Computed values

* MnCo$_{2}$In intermetallic (Fm$\bar{3}$m): r2SCAN calculated VBM–CBM gap 0.00 eV
* Ge5Si11 (P3m1), neutral Si vacancy (site 7 of 11), 64-atom cell, Si-rich: LDA (remark: doubtful: it includes the strain energy of another functional's geometry) energy of formation 2.89 eV